TaRbCs$_{2}$S$_{2}$Se$_{2}$ (Cmm2, #35) by v2-sregTM -> calculated band gap 2.64 eV
Pt$_{2}$CoTi$_{3}$Si$_{3}$ (P3m1, #156) by LDA -> calculated band gap 0.00 eV
AlCo$_{4}$Mn$_{2}$Ge (P4/mmm, #123) by PBEsol -> calculated band gap 0.00 eV
wurtzite MgSe (P63mc) by LDA -> calculated band gap 2.40 eV [experiment: MgSe (zinc blende, F-43m): band gap = 4.05 eV (300 K)]
SnIn$_{2}$BaO$_{6}$ (R-3, #148) by DSH -> calculated band gap 5.43 eV
PtCo$_{2}$W (I4/mmm, #139), at 5 gigapascals by r2SCAN (remark: doubtful) -> calculated band gap 0.00 eV
NiPdCo$_{2}$Fe$_{4}$ (P4mm, #99) by LDA (VWN) -> calculated band gap 0.00 eV
V$_{2}$SnSrO$_{8}$ (P-3m1, #164) by PBEsol (remark: doubtful: the cell's symmetry or starting geometry may have kept it from a lower structure) -> calculated band gap 3.18 eV
Ir2PtNi (Cmcm) by PBEsol+DMFT -> calculated band gap 0.00 eV
ReRb$_{3}$O$_{4}$ (Imm2, #44), uniaxial ε_[001] = +2.4%, ε$_{⊥}$ = 0 by r2SCAN0 -> calculated band gap 4.04 eV
CoBaNaH$_{6}$ (F-43m, #216), [110], [001] shear strain component = +2.25% by vdW-DF2 -> calculated band gap 1.93 eV
AlFeSrSe$_{4}$ (P4/nbm, #125), at 3 gigapascals by PBEsol+DMFT -> calculated band gap 0.00 eV
Cr4AgHgSe8 (F-43m), spins up-up-down-down by PBEsol -> calculated band gap 0.00 eV
Mg5BeSSe5 (R3) by RS-DDH -> calculated band gap 4.29 eV
CdPtF6 (P-31c) by HSE06 -> calculated band gap 4.42 eV
HfCoGa2 (Cmcm), +2% biaxial strain in the (100) plane, other dimensions held by PBEsol -> calculated band gap 0.00 eV
Tl2SnSeTe (P21/m), on the lattice of K2SnSeTe by r2SCAN50 -> calculated band gap 2.51 eV
SnSe$_{2}$ (R-3m, #166) by rVV10 -> calculated band gap 0.34 eV [experiment: SnSe2 (P-3m1): band gap = 1.02 eV]
β-tridymite SiO2 (P63/mmc), +0.75% shear strain between [11-20] and [0001] by B1WC -> calculated band gap 7.21 eV [experiment: unstrained SiO2 (phase not stated): band gap = 9.0 eV (300 K)]
Au2CdSiS3Te (Cm) by PBEsol (remark: doubtful: the gap is so narrow that the bands may be crossed or inverted) -> calculated band gap 0.08 eV
CaH$_{4}$O$_{2}$Br$_{2}$ (C2/m, #12) by DD-RSH-CAM -> calculated band gap 8.31 eV
C$_{32}$H$_{16}$O$_{6}$ (P2$_{1}$/c, #14), at 2 gigapascals by rVV10 -> calculated band gap 0.66 eV
ZrRuFeSn (P-43m) by HSE06 -> calculated band gap 1.14 eV
TaCoIr (Cmcm), on the lattice of TaCoNi by HISS -> calculated band gap 0.00 eV